{"formula": "LaLuO3", "sg": "No. 62", "case": "under biaxial strain of -2.4% in the (100) plane", "xc": "SevenNet-0 (machine-learned potential)", "energy relative to the unstrained cell [meV/atom]": 12.13, "mean in-plane stress, positive in tension [GPa]": -5.582}
{"formula": "Ba3CaAg4Se2Te2F4", "sg": "I4mm", "case": "+0.8% biaxial strain in the (001) plane", "xc": "SCAN+rVV10", "energy relative to the unstrained cell [meV/atom]": 0.458, "mean in-plane stress, positive in tension [GPa]": 0.485}
{"formula": "D019 Ti3Al", "case": "under biaxial strain of +0.5% in the (11-20) plane", "xc": "r2SCAN", "energy relative to the unstrained cell [meV/atom]": 0.558, "mean in-plane stress, positive in tension [GPa]": 1.107}
{"formula": "C18H12Br4", "sg": "P-1", "case": "+1.2% biaxial strain in the (001) plane", "xc": "PET-OMAD-S+D3(BJ) (machine-learned potential)", "energy relative to the unstrained cell [meV/atom]": 0.217, "mean in-plane stress, positive in tension [GPa]": 0.239}
{"formula": "MoFe2B4", "sg": "No. 71", "case": "under biaxial strain of +2% in the (001) plane", "xc": "MACE-MPA-0 (machine-learned potential)", "energy relative to the unstrained cell [meV/atom]": 10.74, "mean in-plane stress, positive in tension [GPa]": 9.998}
{"formula": "Mo2ZnO4", "sg": "No. 227", "case": "+1.5% [110] uniaxial strain, lateral dimensions fixed", "xc": "PET-MAD-S 1.6 (machine-learned potential)", "energy relative to the unstrained cell [meV/atom]": 1.904, "uniaxial stress, positive in tension [GPa]": 3.579}
{"formula": "stannite Cu2CdGeSe4", "sg": "No. 121", "case": "+2% equibiaxial strain in (001), other strain components zero", "xc": "r2SCAN", "energy relative to the unstrained cell [meV/atom]": 7.408, "mean in-plane stress, positive in tension [GPa]": 2.562}
{"formula": "HfTi3Si2C6", "sg": "P3m1", "case": "+0.8% uniaxial strain along [11-20]", "xc": "PBEsol", "energy relative to the unstrained cell [meV/atom]": 0.466, "uniaxial stress, positive in tension [GPa]": 1.728}
{"formula": "Sn3Pb3C4Ge2", "sg": "No. 25", "case": "-3% [100] uniaxial strain, lateral dimensions fixed", "xc": "PET-MAD-S 1.6 (machine-learned potential)", "energy relative to the unstrained cell [meV/atom]": 8.413, "uniaxial stress, positive in tension [GPa]": -4.320}
{"formula": "LaAg3Sb2", "sg": "No. 164", "case": "+2.25% shear deformation between [1-100] and [11-20]", "xc": "PBEsol", "energy relative to the unstrained cell [meV/atom]": 1.622, "shear stress [GPa]": 1.001}
{"formula": "Ba6SnO8", "sg": "No. 225", "case": "+3% equibiaxial strain in (001), other strain components zero", "xc": "PBEsol", "remark": "doubtful: two programs disagree under PBEsol", "energy relative to the unstrained cell [meV/atom]": 19.05}
{"formula": "Cu3AgZn2Si2Te8", "sg": "C2", "case": "+1% biaxial strain in the (010) plane", "xc": "PET-OMAD-S (machine-learned potential)", "energy relative to the unstrained cell [meV/atom]": 0.984, "mean in-plane stress, positive in tension [GPa]": 0.583}
{"formula": "CaGa4O7", "sg": "No. 15", "case": "+2.4% uniaxial strain parallel to [100]", "xc": "GFN1-xTB (tight binding)", "energy relative to the unstrained cell [meV/atom]": 2.653, "uniaxial stress, positive in tension [GPa]": 2.668}
{"formula": "FeCo8", "sg": "No. 139", "case": "-2% uniaxial strain parallel to [100]", "xc": "PET-OMat-S (machine-learned potential)", "energy relative to the unstrained cell [meV/atom]": 3.460, "uniaxial stress, positive in tension [GPa]": -5.217}
{"formula": "TiPt8", "sg": "No. 139", "case": "-1% uniaxial strain parallel to [110]", "xc": "MEAM (force field)", "energy relative to the unstrained cell [meV/atom]": 0.723, "uniaxial stress, positive in tension [GPa]": -1.499}
{"formula": "Mo3S4Te2", "sg": "No. 156", "case": "-3% equibiaxial strain in (0001), other strain components zero", "xc": "rev-vdW-DF2", "energy relative to the unstrained cell [meV/atom]": 29.11, "mean in-plane stress, positive in tension [GPa]": -7.341}
{"formula": "orthorhombic BaSiO3", "case": "under biaxial strain of +2.4% in the (001) plane", "xc": "rigid-ion Morse (force field)", "energy relative to the unstrained cell [meV/atom]": 5.871, "mean in-plane stress, positive in tension [GPa]": 2.311}
{"formula": "InSb", "case": "under biaxial strain of -0.8% in the (110) plane", "xc": "PET-MAD-S 1.6 (machine-learned potential)", "energy relative to the unstrained cell [meV/atom]": 1.117, "mean in-plane stress, positive in tension [GPa]": -0.671}
{"formula": "ordered InSb0.5As0.5", "sg": "No. 115", "case": "+1% uniaxial strain parallel to [110]", "xc": "r2SCAN", "energy relative to the unstrained cell [meV/atom]": 0.323, "uniaxial stress, positive in tension [GPa]": 0.397}
{"formula": "Sr2AlNbO6", "sg": "Fm-3m", "case": "-1.5% biaxial strain in the (001) plane", "xc": "PBEsol", "energy relative to the unstrained cell [meV/atom]": 6.227, "mean in-plane stress, positive in tension [GPa]": -5.728}
{"formula": "Pd6AuCu2Sn3", "sg": "No. 47", "case": "under biaxial strain of -2.25% in the (010) plane", "xc": "SevenNet-0 (machine-learned potential)", "energy relative to the unstrained cell [meV/atom]": 7.276, "mean in-plane stress, positive in tension [GPa]": -3.345}
{"formula": "MgHCl", "sg": "No. 194", "case": "under biaxial strain of +1.5% in the (11-20) plane", "xc": "PET-OMat-S (machine-learned potential)", "energy relative to the unstrained cell [meV/atom]": 1.339, "mean in-plane stress, positive in tension [GPa]": 0.732}
{"formula": "ZrTi6C2N5", "sg": "No. 8", "case": "-1% uniaxial strain parallel to [010]", "xc": "GFN1-xTB (tight binding)", "energy relative to the unstrained cell [meV/atom]": 0.810, "uniaxial stress, positive in tension [GPa]": -3.452}
{"formula": "ordered GeSe0.5Te0.5", "case": "two-dimensional crystal, in-plane εxx = εyy = +1.5%", "xc": "r2SCAN", "remark": "doubtful: it relaxed to a cell whose proportions differ from the given one's by over 8%", "energy relative to the unstrained cell [meV/atom]": 2.427, "mean in-plane stress, positive in tension [N/m]": 0.662}
{"formula": "In2AlGaSe6", "sg": "No. 1", "case": "+0.75% uniaxial strain parallel to [001]", "xc": "r2SCAN", "energy relative to the unstrained cell [meV/atom]": 0.223, "uniaxial stress, positive in tension [GPa]": 0.402}
{"formula": "Pd4Ag5", "sg": "No. 71", "case": "under biaxial strain of +3% in the (100) plane", "xc": "PET-MAD-S 1.6 (machine-learned potential)", "energy relative to the unstrained cell [meV/atom]": 14.75, "mean in-plane stress, positive in tension [GPa]": 4.850}
{"formula": "In6S7", "sg": "No. 11", "case": "under biaxial strain of -2.25% in the (010) plane", "xc": "PET-OMat-S (machine-learned potential)", "energy relative to the unstrained cell [meV/atom]": 5.429, "mean in-plane stress, positive in tension [GPa]": -1.655}
{"formula": "HfSnSe4", "sg": "No. 164", "case": "+2% equibiaxial strain in (0001), other strain components zero", "xc": "r2SCAN+rVV10", "energy relative to the unstrained cell [meV/atom]": 9.167, "mean in-plane stress, positive in tension [GPa]": 2.736}
{"formula": "MnFe6Ge", "sg": "P-6m2", "case": "+3.6% uniaxial strain along [11-20], other dimensions held", "xc": "SevenNet-0 (machine-learned potential)", "energy relative to the unstrained cell [meV/atom]": -9.830, "uniaxial stress, positive in tension [GPa]": 4.080}
{"formula": "Cu3Pd3In2SnSb", "sg": "No. 6", "case": "under biaxial strain of +1% in the (001) plane", "xc": "SevenNet-0 (machine-learned potential)", "energy relative to the unstrained cell [meV/atom]": 1.134, "mean in-plane stress, positive in tension [GPa]": 0.979}
{"formula": "AgRu2Al3In", "sg": "No. 38", "case": "under biaxial strain of +3.6% in the (001) plane", "xc": "PET-OMat-S (machine-learned potential)", "energy relative to the unstrained cell [meV/atom]": 20.38, "mean in-plane stress, positive in tension [GPa]": 5.532}
{"formula": "LaAu2CdGa2", "sg": "P-3m1", "case": "-1.5% uniaxial strain along [0001]", "xc": "PBEsol", "remark": "doubtful", "energy relative to the unstrained cell [meV/atom]": 0.966}